When BaSrHfGeO6 (Pmmm) is calculated with the Bethe-Salpeter equation (on r2SCAN's bands), the BSE-calculated electron–hole binding energy of the lowest-lying spin-singlet exciton is 0.333 eV and the first bright exciton energy above S1 is 0.000 meV.

We ran r2SCAN+D4 on tritellurium dichloride (C222₁, No. 20) and found that its enthalpy of formation is -0.35 eV per atom. In experiments on Te3Cl2 (P21/c), the formation enthalpy is -154.14 kJ/mol (298.15 K, e.m.f.).

We ran r2SCAN+rVV10 on PbSe₃Sr₂ (P4/mmm, No. 123) and found that its electron density-of-states effective mass is 0.51 m₀, its electron effective mass in the lightest direction is 0.14 m₀, its electron effective mass in the heaviest direction is 3.48 m₀, its energy of the next band above the CBM at the same k-point, relative to the CBM is 0.00 eV, its valence-band DOS effective mass is 0.19 m₀ and its minimum eigenvalue of the hole effective-mass tensor is 0.19 m₀.

We ran DFT-r2SCAN on sodium antimony hexafluoride (R-3, No. 148) and found that its static relative permittivity is 3.6.

When KO₁₂Th₂V₃ (C2/c, No. 15) is calculated with DFT-r2SCAN, the enthalpy of formation is -3.11 eV per atom.

We ran DFT-r2SCAN on Ba₂CuNi (P6₃/mmc, No. 194) and found that its net magnetic moment μ is 0.00 μB/atom.

When PaIr2B2C (I4/mmm) is calculated with DFT-r2SCAN, the maximum local moment m_max is 0.49 μ_B, the spontaneous magnetization is 0.10 T, the abs(P(EF)) is 50 % and the energy gain of the FM state over the most stable alternative spin configuration is 19 meV per magnetic atom.

We ran r2SCAN+D4 on BiCuI₆Li₂ (R3, No. 146) and found that its electron effective mass is 1.63 m₀.

When GaLiMg (P3m1, No. 156) (wavelength: 300, thickness: 10) is calculated with PBEsol, from the optical spectrum, the ħω_p (Drude) is 5.87 eV.

We ran r2SCAN+rVV10 on K2AgP (Cmcm) and found that its static relative permittivity is 10.1.

We ran r2SCAN+rVV10 on TlSnTeBr (R3m) and found that its enthalpy of formation is -0.58 eV per atom.

When CeO₄Se₂Th₂ (I4mm, No. 107) (temperature: 300) is calculated with Boltzmann equation in PET-OMat (on a structure that the potential relaxed and DFT didn't), the mean free path above which phonons carry half of the heat at 300 K (Boltzmann transport, machine-learned potential) is 20.8 nm.

We ran DFT-r2SCAN on NbO₆TlW (R3m, No. 160) (remark: without LO-TO splitting) and found that its highest Γ-point phonon frequency is 951 1/cm.

When Cd₂K₂O₇Si₂ (P-31m, No. 162) is calculated with r2SCAN with independent particles and HSE06's gap, the electronic contribution to the relative permittivity at the independent-particle level is 3.00, the Abbe number Vd is 53.2, the polarization anisotropy of the absorption onset is 0.00 eV and the α(589 nm) is 0.00 per μm.

We ran r2SCAN+rVV10 on Se₄SnSrZn (Ama2, No. 40) and found that its net magnetic moment μ is 0.00 μB/atom.

We ran r2SCAN+rVV10 on IRaTe (Pnma, No. 62) and found that its enthalpy of formation is -1.73 eV per atom.